{"formula": "VZnSiO₅", "sg": "P-1", "xc": "r2SCAN+U", "mean Bader charge (Zn) [e]": 1.39, "mean Bader charge (V) [e]": 2.28, "mean Bader charge (Si) [e]": 3.32, "mean Bader charge (O) [e]": -1.40}
{"formula": "C10H18N2S2", "sg": "C2/c", "xc": "r2SCAN+rVV10", "mean Bader charge (C) [e]": 0.18, "mean Bader charge (H) [e]": 0.04, "mean Bader charge (N) [e]": -1.24, "mean Bader charge (S) [e]": 0.02}
{"formula": "K3As11", "sg": "Pbcn", "xc": "r2SCAN+rVV10", "mean Bader charge (K) [e]": 0.80, "mean Bader charge (As) [e]": -0.22}
{"formula": "GaZn₅Ag₄", "sg": "P4/mmm", "xc": "r2SCAN meta-GGA", "mean Bader charge (Ag) [e]": -0.24, "mean Bader charge (Zn) [e]": 0.22, "mean Bader charge (Ga) [e]": -0.12}
{"formula": "Y3IrAl3SnGe", "sg": "P-6", "xc": "r2SCAN meta-GGA", "mean Bader charge (Y) [e]": 1.60, "mean Bader charge (Ir) [e]": -4.23, "mean Bader charge (Al) [e]": 1.26, "mean Bader charge (Sn) [e]": -2.15, "mean Bader charge (Ge) [e]": -2.20}
{"formula": "lanthanum beryllate", "sg": "C2/c", "xc": "r2SCAN meta-GGA", "mean Bader charge (La) [e]": 2.14, "mean Bader charge (Be) [e]": 1.75, "mean Bader charge (O) [e]": -1.56}
{"formula": "Ca(NH₂SO₃)₂·4H₂O", "sg": "C2/c", "xc": "r2SCAN+rVV10", "mean Bader charge (Ca) [e]": 1.70, "mean Bader charge (N) [e]": -1.47, "mean Bader charge (H) [e]": 0.58, "mean Bader charge (S) [e]": 3.94, "mean Bader charge (O) [e]": -1.36}
{"formula": "VScO₂Cl₂", "sg": "Pmm2", "xc": "r2SCAN+U+rVV10", "mean Bader charge (Sc) [e]": 2.07, "mean Bader charge (V) [e]": 1.90, "mean Bader charge (O) [e]": -1.32, "mean Bader charge (Cl) [e]": -0.66}
{"formula": "AlCuZr₂", "sg": "P4/mmm", "xc": "r2SCAN meta-GGA", "mean Bader charge (Zr) [e]": 0.96, "mean Bader charge (Cu) [e]": -1.11, "mean Bader charge (Al) [e]": -0.80}
{"formula": "thallium(I) perchlorate", "sg": "Pnma", "xc": "r2SCAN meta-GGA", "mean Bader charge (Tl) [e]": 0.91, "mean Bader charge (Cl) [e]": 3.29, "mean Bader charge (O) [e]": -1.05}
{"formula": "IrSbS4", "sg": "C2/m", "xc": "r2SCAN+rVV10", "mean Bader charge (Ir) [e]": 0.64, "mean Bader charge (Sb) [e]": 1.60, "mean Bader charge (S) [e]": -0.56}
{"formula": "InPd₉Cr₂", "sg": "P4/mmm", "xc": "r2SCAN meta-GGA", "mean Bader charge (Cr) [e]": 1.02, "mean Bader charge (Pd) [e]": -0.32, "mean Bader charge (In) [e]": 0.85}
{"formula": "C₁₂H₁₁N₃O₃", "sg": "P-1", "xc": "r2SCAN+rVV10", "mean Bader charge (C) [e]": 0.41, "mean Bader charge (H) [e]": 0.12, "mean Bader charge (O) [e]": -1.19, "mean Bader charge (N) [e]": -0.89}
{"formula": "Zn₃RhCa₄", "sg": "Pmm2", "xc": "r2SCAN meta-GGA", "mean Bader charge (Ca) [e]": 1.31, "mean Bader charge (Rh) [e]": -1.84, "mean Bader charge (Zn) [e]": -1.13}
{"formula": "Zn₂₄Sc₅", "sg": "I-43m", "xc": "r2SCAN meta-GGA", "mean Bader charge (Sc) [e]": 1.48, "mean Bader charge (Zn) [e]": -0.31}
{"formula": "Zn₆AgRh", "sg": "Pmm2", "xc": "r2SCAN meta-GGA", "mean Bader charge (Rh) [e]": -0.76, "mean Bader charge (Ag) [e]": -0.38, "mean Bader charge (Zn) [e]": 0.19}
{"formula": "Au₅Hf", "sg": "C2/m", "xc": "r2SCAN meta-GGA", "mean Bader charge (Hf) [e]": 1.97, "mean Bader charge (Au) [e]": -0.39}
{"formula": "FeLi₄H₆", "sg": "Im-3m", "xc": "r2SCAN meta-GGA", "mean Bader charge (Li) [e]": 0.87, "mean Bader charge (Fe) [e]": 0.21, "mean Bader charge (H) [e]": -0.62}
{"formula": "AuScTe2", "sg": "P-421m", "xc": "r2SCAN+rVV10", "mean Bader charge (Au) [e]": -0.40, "mean Bader charge (Sc) [e]": 1.67, "mean Bader charge (Te) [e]": -0.63}
{"formula": "Y2TaRu5B2", "sg": "P4/mbm", "xc": "r2SCAN meta-GGA", "mean Bader charge (Y) [e]": 1.62, "mean Bader charge (Ta) [e]": 1.15, "mean Bader charge (Ru) [e]": -0.73, "mean Bader charge (B) [e]": -0.38}
{"formula": "Ni₄YP₃", "sg": "P4/mmm", "xc": "r2SCAN meta-GGA", "mean Bader charge (Y) [e]": 1.72, "mean Bader charge (Ni) [e]": 0.08, "mean Bader charge (P) [e]": -0.68}
{"formula": "SrMgSn", "sg": "P4/nmm", "xc": "r2SCAN meta-GGA", "mean Bader charge (Sr) [e]": 1.34, "mean Bader charge (Mg) [e]": 1.43, "mean Bader charge (Sn) [e]": -2.78}
{"formula": "Fe₂MnMo", "sg": "F-43m", "xc": "r2SCAN meta-GGA", "mean Bader charge (Mo) [e]": 0.19, "mean Bader charge (Mn) [e]": 0.04, "mean Bader charge (Fe) [e]": -0.12}
{"formula": "HgCs₂I", "sg": "Cmcm", "xc": "r2SCAN+rVV10", "mean Bader charge (Cs) [e]": 0.72, "mean Bader charge (Hg) [e]": -0.62, "mean Bader charge (I) [e]": -0.82}
{"formula": "Fe₂ThGe₂", "sg": "I4/mmm", "xc": "r2SCAN meta-GGA", "mean Bader charge (Th) [e]": 1.72, "mean Bader charge (Fe) [e]": 0.08, "mean Bader charge (Ge) [e]": -0.94}
{"formula": "Sn₃GaAu₄Sr₂", "sg": "P-4m2", "xc": "r2SCAN meta-GGA", "mean Bader charge (Sr) [e]": 1.45, "mean Bader charge (Au) [e]": -1.03, "mean Bader charge (Ga) [e]": 0.29, "mean Bader charge (Sn) [e]": 0.32}
{"formula": "Eu₄Cs₃Cl₁₂", "sg": "Im-3", "xc": "r2SCAN+rVV10", "mean Bader charge (Cs) [e]": 0.89, "mean Bader charge (Eu) [e]": 1.73, "mean Bader charge (Cl) [e]": -0.80}
{"formula": "Pd₂NiMg₄", "sg": "R-3m", "xc": "r2SCAN meta-GGA", "mean Bader charge (Mg) [e]": 1.52, "mean Bader charge (Ni) [e]": -1.13, "mean Bader charge (Pd) [e]": -2.47}
{"formula": "C₁₇H₁₄O₂", "sg": "Cc", "xc": "r2SCAN+rVV10", "mean Bader charge (C) [e]": 0.05, "mean Bader charge (H) [e]": 0.11, "mean Bader charge (O) [e]": -1.21}
{"formula": "CsYMo2O8", "sg": "P2/c", "xc": "r2SCAN meta-GGA", "mean Bader charge (Cs) [e]": 0.92, "mean Bader charge (Y) [e]": 2.33, "mean Bader charge (Mo) [e]": 2.74, "mean Bader charge (O) [e]": -1.09}
{"formula": "SnIn₂CuBa", "sg": "I4mm", "xc": "r2SCAN meta-GGA", "mean Bader charge (Ba) [e]": 1.23, "mean Bader charge (Cu) [e]": -0.45, "mean Bader charge (In) [e]": -0.04, "mean Bader charge (Sn) [e]": -0.71}
{"formula": "MgPbCaCl₆", "sg": "P-31c", "xc": "r2SCAN+rVV10", "mean Bader charge (Ca) [e]": 1.60, "mean Bader charge (Pb) [e]": 1.39, "mean Bader charge (Mg) [e]": 1.74, "mean Bader charge (Cl) [e]": -0.79}